Computed values

Formula & Symmetry & Theory & Remark & Result \\
\hline
huntite-type erbium aluminum borate & - & DFT-HSE06 & 4f levels left out & calculated least direct gap 7.64 eV \\
TlHgFeF6 & P-31c & r2SCAN+U & - & calculated least direct gap 2.92 eV; calculated band gap with spin-orbit coupling 2.75 eV \\